revM06 gives InAl2P3 (P3m1) (-0.5% biaxial strain in the (0001) plane) a computed band-gap energy of 3.22 eV.
r2SCANh+SOC predicts that SrPtTeO6 (P312) (-4.5% biaxial strain in the (0001) plane, other dimensions held) has a computed band-gap energy of 4.15 eV.
hybrid DFT (HSE06) gives Ag2CdSiSeTe3 (Cm) (-1.2% biaxial strain in the (100) plane) a computed band-gap energy of 1.17 eV.
hybrid DFT (HSE06) gives Ti2WPt (Fm-3m) (on the lattice of Ti2WCu) a computed band-gap energy of 0.00 eV.
PBEsol+D3(BJ) predicts that ordered Cd0.5Hg0.5S (I-42d) (+1% biaxial strain in the (100) plane) (remark: doubtful: the gap is so narrow that the bands may be crossed or inverted) has a computed band-gap energy of 0.12 eV.
DD-PBE0 predicts that NaRb2TlCl6 (R-3) has a computed band-gap energy of 4.83 eV.
TM predicts that SrSn2Te3 (P-3m1) has a computed band-gap energy of 0.68 eV.
DFT (r2SCAN) gives Hg3Te2Cl2 (I213) a computed band-gap energy of 2.28 eV. When Hg3Te2Cl2 (I213) is measured, the band gap is 3.0 eV.
DSH gives Sr4PbSe5 (I4/m) a computed band-gap energy of 3.01 eV.
vdW-DF-C09 predicts that rutile vanadium(IV) oxide (on the lattice of CrO2) has a computed band-gap energy of 0.00 eV. Measurements on unstrained VO2 (monoclinic M1, P21/c) find an optical gap of 0.6 eV (insulating phase).
hybrid DFT (HSE06) gives TiIrPdCu (F-43m) a computed band-gap energy of 0.00 eV.
hybrid DFT (HSE06) gives B2 RhAl (Pm-3m) (+1% uniaxial strain along [110]) a computed band-gap energy of 0.00 eV.